Calculated properties

Q: What does r2SCAN give for orthorhombic intermetallic Sr2Au3 [Immm, #71]?
A: The interband contribution to ε2 at 3 eV is 5.4 and the interband contribution to ε2 at 5 eV is 4.9.

Task: estimate the r2SCAN result for Pd5Sb [C2/m].
Answer: interband contribution to ε2 at 0.5 eV 75, interband contribution to ε2 at 0.75 eV 59, interband contribution to ε2 at 1 eV 48, interband contribution to ε2 at 1.25 eV 37, interband contribution to ε2 at 1.5 eV 28 and interband contribution to ε2 at 2 eV 19

Task: estimate the r2SCAN result for B32 InLi.
Answer: interband contribution to ε2 at 0.5 eV 4.6, interband contribution to ε2 at 0.75 eV 18, interband contribution to ε2 at 1 eV 38, interband contribution to ε2 at 1.25 eV 36, interband contribution to ε2 at 1.5 eV 30 and interband contribution to ε2 at 2 eV 33

Task: estimate the r2SCAN result for hexagonal titanium iron antimonide Ti6FeSb2 [P-62m, #189].
Answer: interband contribution to ε2 at 3 eV 18 and interband contribution to ε2 at 5 eV 9.0

Q: What does r2SCAN give for orthorhombic intermetallic RhCuAl2 [Cmme, #67]?
A: The interband contribution to ε2 at 3 eV is 17 and the interband contribution to ε2 at 5 eV is 9.8.

Q: What does r2SCAN give for tetragonal niobium antimonide Nb5Sb4 [I4/m, #87]?
A: The interband contribution to ε2 at 3 eV is 17 and the interband contribution to ε2 at 5 eV is 12.

Q: What does r2SCAN give for monoclinic intermetallic Ag4Au3Sn2 [C2/m, #12]?
A: The interband contribution to ε2 at 3 eV is 6.4 and the interband contribution to ε2 at 5 eV is 4.3.

Q: What does r2SCAN give for orthorhombic intermetallic Zr5Rh2In4 [Pbam, #55]?
A: The interband contribution to ε2 at 3 eV is 16 and the interband contribution to ε2 at 5 eV is 10.

Q: What does r2SCAN give for tetragonal intermetallic Y3RhPd2 [P4/mmm, #123]?
A: The interband contribution to ε2 at 0.5 eV is 45, the interband contribution to ε2 at 0.75 eV is 16, the interband contribution to ε2 at 1 eV is 17, the interband contribution to ε2 at 1.25 eV is 15, the interband contribution to ε2 at 1.5 eV is 13 and the interband contribution to ε2 at 2 eV is 8.6.

Q: What does r2SCAN give for orthorhombic intermetallic SrAg2Ga3 [Cmcm, #63]?
A: The interband contribution to ε2 at 3 eV is 14 and the interband contribution to ε2 at 5 eV is 4.3.

Q: What does r²SCAN+rVV10 give for trigonal barium yttrium gold antimonide BaYAu2Sb2 [P-3m1, #164]?
A: The interband contribution to ε2 at 0.5 eV is 15, the interband contribution to ε2 at 0.75 eV is 7.5, the interband contribution to ε2 at 1 eV is 6.8, the interband contribution to ε2 at 1.25 eV is 8.0, the interband contribution to ε2 at 1.5 eV is 12 and the interband contribution to ε2 at 2 eV is 24.

Q: What does r²SCAN+rVV10 give for cubic CmAs [Fm-3m, #225]?
A: The interband contribution to ε2 at 3 eV is 9.7 and the interband contribution to ε2 at 5 eV is 8.9.

Task: estimate the r2SCAN result for monoclinic intermetallic La2Pd2Ga [C2/m, #12].
Answer: interband contribution to ε2 at 0.5 eV 81, interband contribution to ε2 at 0.75 eV 60, interband contribution to ε2 at 1 eV 45, interband contribution to ε2 at 1.25 eV 35, interband contribution to ε2 at 1.5 eV 24 and interband contribution to ε2 at 2 eV 13

Task: estimate the r2SCAN result for cubic intermetallic ScZrNiCu [F-43m, #216].
Answer: interband contribution to ε2 at 3 eV 9.2 and interband contribution to ε2 at 5 eV 8.4

Q: What does r2SCAN give for BaSr3Ni [Pm-3m]?
A: The interband contribution to ε2 at 3 eV is 4.8 and the interband contribution to ε2 at 5 eV is 1.2.

Task: estimate the r2SCAN result for rhombohedral intermetallic Pd2PtAu [R3m, #160].
Answer: interband contribution to ε2 at 3 eV 10 and interband contribution to ε2 at 5 eV 4.6

Q: What does r2SCAN give for VBeH [Cmcm]?
A: The interband contribution to ε2 at 3 eV is 14 and the interband contribution to ε2 at 5 eV is 3.4.

Q: What does r2SCAN give for orthorhombic intermetallic In3GaSn2 [Cmmm, #65]?
A: The interband contribution to ε2 at 0.5 eV is 111, the interband contribution to ε2 at 0.75 eV is 74, the interband contribution to ε2 at 1 eV is 47, the interband contribution to ε2 at 1.25 eV is 43, the interband contribution to ε2 at 1.5 eV is 46 and the interband contribution to ε2 at 2 eV is 27.

Task: estimate the r2SCAN result for cubic intermetallic Sr2Ca6PtAg [Fm-3m, #225].
Answer: interband contribution to ε2 at 3 eV 2.7 and interband contribution to ε2 at 5 eV 2.3

Q: What does r2SCAN give for LaMg2Sn2 [I4/mmm]?
A: The interband contribution to ε2 at 0.5 eV is 36, the interband contribution to ε2 at 0.75 eV is 31, the interband contribution to ε2 at 1 eV is 22, the interband contribution to ε2 at 1.25 eV is 15, the interband contribution to ε2 at 1.5 eV is 18 and the interband contribution to ε2 at 2 eV is 17.

Task: estimate the r2SCAN result for orthorhombic intermetallic ZrRh6Ga5 [Cmmm, #65].
Answer: interband contribution to ε2 at 3 eV 17 and interband contribution to ε2 at 5 eV 9.6

Task: estimate the r2SCAN result for tetragonal intermetallic ScMg2Pd9 [P4/mmm, #123].
Answer: interband contribution to ε2 at 3 eV 10 and interband contribution to ε2 at 5 eV 5.6

Task: estimate the r2SCAN result for NbMo [Imma].
Answer: interband contribution to ε2 at 3 eV 22 and interband contribution to ε2 at 5 eV 21

Task: estimate the r2SCAN result for orthorhombic intermetallic MgZrGaAl [Pmmm, #47].
Answer: interband contribution to ε2 at 3 eV 18 and interband contribution to ε2 at 5 eV 11

Task: estimate the r2SCAN result for tetragonal lanthanum gold hydride LaAuH [P4/nmm, #129].
Answer: interband contribution to ε2 at 3 eV 12 and interband contribution to ε2 at 5 eV 5.8

Task: estimate the r2SCAN result for cubic intermetallic La12Ir6In [Im-3, #204].
Answer: interband contribution to ε2 at 0.5 eV 60, interband contribution to ε2 at 0.75 eV 54, interband contribution to ε2 at 1 eV 44, interband contribution to ε2 at 1.25 eV 35, interband contribution to ε2 at 1.5 eV 27 and interband contribution to ε2 at 2 eV 17

Task: estimate the r2SCAN result for ZrCo3B2 [R-3m].
Answer: interband contribution to ε2 at 0.5 eV 48, interband contribution to ε2 at 0.75 eV 41, interband contribution to ε2 at 1 eV 37, interband contribution to ε2 at 1.25 eV 37, interband contribution to ε2 at 1.5 eV 35 and interband contribution to ε2 at 2 eV 25

Q: What does r2SCAN give for tetragonal intermetallic TaNb2Rh [P42/mmc, #131]?
A: The interband contribution to ε2 at 3 eV is 19 and the interband contribution to ε2 at 5 eV is 12.

Q: What does r2SCAN give for tetragonal intermetallic FeCoAl2 [P4/mmm, #123]?
A: The interband contribution to ε2 at 3 eV is 11 and the interband contribution to ε2 at 5 eV is 10.

Q: What does r2SCAN give for orthorhombic intermetallic YZn4Ga2 [Cmmm, #65]?
A: The interband contribution to ε2 at 0.5 eV is 34, the interband contribution to ε2 at 0.75 eV is 35, the interband contribution to ε2 at 1 eV is 33, the interband contribution to ε2 at 1.25 eV is 30, the interband contribution to ε2 at 1.5 eV is 25 and the interband contribution to ε2 at 2 eV is 30.

Q: What does r2SCAN give for Pt3Cd2Ga [R-3m]?
A: The interband contribution to ε2 at 0.5 eV is 30, the interband contribution to ε2 at 0.75 eV is 19, the interband contribution to ε2 at 1 eV is 31, the interband contribution to ε2 at 1.25 eV is 46, the interband contribution to ε2 at 1.5 eV is 30 and the interband contribution to ε2 at 2 eV is 21.

Q: What does r2SCAN give for cubic intermetallic CoNiCuAl [F-43m, #216]?
A: The interband contribution to ε2 at 3 eV is 7.4 and the interband contribution to ε2 at 5 eV is 7.9.